{"compound": "PbSe (lead selenide)", "space_group": "Cmcm", "method": "rev-vdW-DF2", "crystallographic density D_x [g/cc]": 8.26, "energy above the convex hull of competing phases [meV per atom]": 45, "experimental value": "PbSe (Fm-3m): density 8.15 g/cm³ (300 K)"}
{"compound": "Ga2Pt8As", "space_group": "P4/mmm", "method": "r²SCAN", "crystallographic density D_x [g/cc]": 17.34, "energy above the convex hull of competing phases [meV per atom]": 19, "atomization energy per atom [eV per atom]": 5.30, "total density of states (TDOS) at E_F [per eV per atom]": 0.48}
{"compound": "Pb4Ho10C3", "space_group": "I4/mmm", "method": "r²SCAN", "crystallographic density D_x [g/cc]": 10.15, "energy above the convex hull of competing phases [meV per atom]": -1, "total density of states (TDOS) at E_F [per eV per atom]": 0.35}
{"compound": "Gd2Mn2Si2C", "space_group": "C2/m", "method": "r²SCAN", "crystallographic density D_x [g/cc]": 6.94, "energy above the convex hull of competing phases [meV per atom]": -28, "atomization energy per atom [eV per atom]": 5.10, "total density of states (TDOS) at E_F [per eV per atom]": 0.38}
{"compound": "Ag2AuF", "space_group": "R3m", "method": "r²SCAN", "crystallographic density D_x [g/cc]": 11.60, "energy above the convex hull of competing phases [meV per atom]": -4, "atomization energy per atom [eV per atom]": 3.15, "total density of states (TDOS) at E_F [per eV per atom]": 0.15}
{"compound": "CrCsN2", "space_group": "Fd-3m", "method": "r²SCAN", "crystallographic density D_x [g/cc]": 5.14, "energy above the convex hull of competing phases [meV per atom]": -46, "atomization energy per atom [eV per atom]": 4.00, "total density of states (TDOS) at E_F [per eV per atom]": 0.25}
{"compound": "Ba3Cr2O8 (barium chromate(V))", "space_group": "R-3m", "method": "r²SCAN", "crystallographic density D_x [g/cc]": 5.25, "energy above the convex hull of competing phases [meV per atom]": -35, "atomization energy per atom [eV per atom]": 5.48, "experimental value": "density 5.25 g/cm³ (hexagonal, 298 K)"}
{"compound": "Janus SnSeS", "method": "r2SCAN+rVV10", "crystallographic density D_x [g/cc]": 5.15, "energy above the convex hull of competing phases [meV per atom]": 14, "atomization energy per atom [eV per atom]": 3.55}
{"compound": "AuCu3-type ThSn3", "space_group": "Pm-3m", "method": "r2SCAN+rVV10", "crystallographic density D_x [g/cc]": 9.28, "energy above the convex hull of competing phases [meV per atom]": -7, "atomization energy per atom [eV per atom]": 4.66, "total density of states (TDOS) at E_F [per eV per atom]": 0.68, "experimental value": "density 9.3 g/cm³ (L12, 298 K, X-ray powder diffraction)"}
{"compound": "AlGaAg2S4", "space_group": "I-4", "method": "r²SCAN", "crystallographic density D_x [g/cc]": 4.28, "energy above the convex hull of competing phases [meV per atom]": 1, "atomization energy per atom [eV per atom]": 3.77}
{"compound": "W2Si", "space_group": "I4/mcm", "method": "optB86b-vdW", "crystallographic density D_x [g/cc]": 15.11, "energy above the convex hull of competing phases [meV per atom]": 52, "total density of states (TDOS) at E_F [per eV per atom]": 0.59}
{"compound": "In3ZnNa2", "space_group": "R-3m", "method": "r²SCAN", "crystallographic density D_x [g/cc]": 5.12, "energy above the convex hull of competing phases [meV per atom]": 87, "atomization energy per atom [eV per atom]": 1.94, "total density of states (TDOS) at E_F [per eV per atom]": 0.36}
{"compound": "PtCaO3", "space_group": "Cmcm", "method": "r²SCAN", "crystallographic density D_x [g/cc]": 8.23, "energy above the convex hull of competing phases [meV per atom]": -16, "atomization energy per atom [eV per atom]": 5.05}
{"compound": "In3AsP2", "space_group": "Cc", "method": "r2SCAN+rVV10", "crystallographic density D_x [g/cc]": 5.06, "energy above the convex hull of competing phases [meV per atom]": 2, "atomization energy per atom [eV per atom]": 3.37}
{"compound": "GaAsSe", "space_group": "Pnma", "method": "rev-vdW-DF2", "crystallographic density D_x [g/cc]": 5.00, "energy above the convex hull of competing phases [meV per atom]": 25}
{"compound": "HgNbZrC", "space_group": "P-3m1", "method": "r²SCAN", "crystallographic density D_x [g/cc]": 9.73, "energy above the convex hull of competing phases [meV per atom]": 42, "atomization energy per atom [eV per atom]": 5.60, "total density of states (TDOS) at E_F [per eV per atom]": 0.36}
{"compound": "PrP3O9·5H2O", "space_group": "P-1", "method": "r2SCAN+rVV10", "crystallographic density D_x [g/cc]": 2.71, "energy above the convex hull of competing phases [meV per atom]": 36}
{"compound": "ν-dysprosium borate", "space_group": "P-1", "method": "r²SCAN", "crystallographic density D_x [g/cc]": 6.67, "energy above the convex hull of competing phases [meV per atom]": 23, "experimental value": "density 7.113 g/cm³ (χ-DyBO3 (triclinic), polymorph made under high pressure)"}
{"compound": "InY3S6", "space_group": "Pnnm", "method": "r²SCAN", "crystallographic density D_x [g/cc]": 4.45, "energy above the convex hull of competing phases [meV per atom]": 12, "atomization energy per atom [eV per atom]": 5.24}
{"compound": "sillenite-type AlBi12O20", "method": "r²SCAN", "crystallographic density D_x [g/cc]": 9.19, "energy above the convex hull of competing phases [meV per atom]": 31, "atomization energy per atom [eV per atom]": 4.06, "total density of states (TDOS) at E_F [per eV per atom]": 0.38}
{"compound": "gamma-InSe", "space_group": "R3m", "method": "r2SCAN+rVV10", "crystallographic density D_x [g/cc]": 5.45, "energy above the convex hull of competing phases [meV per atom]": -42, "atomization energy per atom [eV per atom]": 3.32, "experimental value": "density 5.53 g/cm³ (rhombohedral)"}
{"compound": "Hf2N (dihafnium nitride)", "space_group": "P42/mnm", "method": "r²SCAN", "crystallographic density D_x [g/cc]": 13.37, "atomization energy per atom [eV per atom]": 7.19, "total density of states (TDOS) at E_F [per eV per atom]": 0.403}
{"compound": "ordered Bi2Te1.5Se1.5", "space_group": "R3m", "method": "r2SCAN+D4", "crystallographic density D_x [g/cc]": 7.49, "energy above the convex hull of competing phases [meV per atom]": 1}
{"compound": "TaCsSBr4", "space_group": "C2", "method": "r²SCAN", "crystallographic density D_x [g/cc]": 4.54, "energy above the convex hull of competing phases [meV per atom]": 16, "atomization energy per atom [eV per atom]": 3.81}
{"compound": "Be2MgTe3", "space_group": "Cc", "method": "r2SCAN+rVV10", "crystallographic density D_x [g/cc]": 4.57, "energy above the convex hull of competing phases [meV per atom]": 45, "atomization energy per atom [eV per atom]": 3.46}
{"compound": "SmRbS2", "space_group": "R-3m", "method": "r²SCAN", "crystallographic density D_x [g/cc]": 4.34, "energy above the convex hull of competing phases [meV per atom]": -183}
{"compound": "In2SrAs2", "space_group": "P63/mmc", "method": "r2SCAN+rVV10", "crystallographic density D_x [g/cc]": 5.52, "energy above the convex hull of competing phases [meV per atom]": -61, "atomization energy per atom [eV per atom]": 3.47}
{"compound": "Nd2MgGe2", "space_group": "P4/mbm", "method": "r²SCAN", "crystallographic density D_x [g/cc]": 6.22, "energy above the convex hull of competing phases [meV per atom]": -30, "total density of states (TDOS) at E_F [per eV per atom]": 0.33}
{"compound": "Ba2YInTe5", "space_group": "Cmc21", "method": "r2SCAN+rVV10", "crystallographic density D_x [g/cc]": 5.68, "energy above the convex hull of competing phases [meV per atom]": -10, "atomization energy per atom [eV per atom]": 4.23}
{"compound": "HfSb", "space_group": "P213", "method": "r²SCAN", "crystallographic density D_x [g/cc]": 11.29, "atomization energy per atom [eV per atom]": 5.07, "total density of states (TDOS) at E_F [per eV per atom]": 0.396}
{"compound": "MnTb7I12", "space_group": "R-3", "method": "r²SCAN", "crystallographic density D_x [g/cc]": 5.85, "energy above the convex hull of competing phases [meV per atom]": -11}
{"compound": "stannite-type CdCu2SiTe4", "method": "r2SCAN+rVV10", "crystallographic density D_x [g/cc]": 5.86, "energy above the convex hull of competing phases [meV per atom]": 8, "atomization energy per atom [eV per atom]": 3.26, "experimental value": "density 5.8811 g/cm³ (tetragonal, calculated from X-ray cell)"}